Task: estimate the r²SCAN result for a neutral vacancy on the S sublattice (site 2 of 3) in La3CrAlS7 in P6_3 (24-atom supercell, elemental reference states).
Answer: E_f 3.70 eV

Task: estimate the LDA result for a neutral vacancy on the Ga sublattice (4-fold site) in Ca2InGa3Al4 in P-4m2 (40-atom supercell, elemental reference states) (remark: doubtful: it includes the strain energy of another functional's geometry).
Answer: E_f 0.85 eV